crystal & space group & case & theory & remark & result & observed \\
\hline
orthorhombic Cs$_2$SICl$_3$Br$_2$ & Fmm2 & - & PBEsol+D3(BJ) & - & theoretical minimum vertical band gap 1.583 eV & - \\
AlB3N4 & P-4m2 & - & BLYP & doubtful: it includes the strain energy of another functional's geometry & enthalpy of formation -1.24 eV/atom & - \\
rhombohedral NaAgBr$_2$ & R$\bar{3}$m & - & HSE12s & - & theoretical band gap 3.74 eV & - \\
CdAg2SnTe4 & I-42m & on the lattice of CuAg2SnTe4 & MACE-MPA-0 (machine-learned potential) & - & lowest zone-center optical phonon frequency (negative if imaginary) 14.68 cm⁻¹ & - \\
trigonal RbInSbH & P3m1 & - & PBEsol & doubtful & ε(0) 12.9 & - \\
trigonal Al$_3$N$_2$As & P3m1 & - & r2SCAN-L & - & N(E) within ~0.4 eV of E$_F$ 0.126 states/eV per atom & - \\
tetragonal CuPt$_4$ & I4/m & - & MACE-MPA-0 (machine-learned potential) & - & cell volume per atom 15.0 Å3/atom & - \\
ReO3-type calcium hexafluorozirconate & - & - & r2SCAN & - & lowest zone-center optical phonon frequency (negative if imaginary) 18.71 cm⁻¹ & - \\
tetragonal TaPt$_8$ & I4/mmm & +1.6% [100] uniaxial strain & PBEsol & without LO-TO splitting & ω$_{max}$(Γ) 179 cm⁻¹ & - \\
tetragonal BaBe$_2$PAs & I4mm & - & HSE06 & - & theoretical band gap 0.73 eV & - \\
monoclinic V$_3$Zn$_6$Al$_2$Ga & C2/m & (001) biaxial strain, ε = -2.25% & LDA & - & cell volume per atom 12.7 Å3/atom & - \\
cubic C (carbon) & Fd$\bar{3}$m & (110) biaxial strain, ε = -3% & HSE06 & - & theoretical band gap 4.90 eV & unstrained C (diamond II, Fd-3m): band gap 5.47 eV \\
tetragonal La$_2$Zn$_2$AsSbO$_2$ & P4mm & - & GAM & without LO-TO splitting & ω$_{max}$(Γ) 374 cm⁻¹ & - \\
tetragonal Cs$_2$CaCl$_2$I$_2$ & I4/mmm & +1.5% [100] uniaxial strain & r2SCAN & - & lowest zone-center optical phonon frequency (negative if imaginary) 30.40 cm⁻¹; mean electronic dielectric constant ε$_∞$ 2.828; n$_∞$ (orientational average) 1.682 & - \\
cubic LaScF$_6$ & Fm$\bar{3}$m & - & DD-r2SCANH & - & theoretical band gap 12.75 eV & - \\
cubic Ba$_3$MgO$_4$ & Pm$\bar{3}$m & - & MACE-MPA-0 (machine-learned potential) & - & Debye temperature Θ$_D$ from the average sound velocity 343.0 K & - \\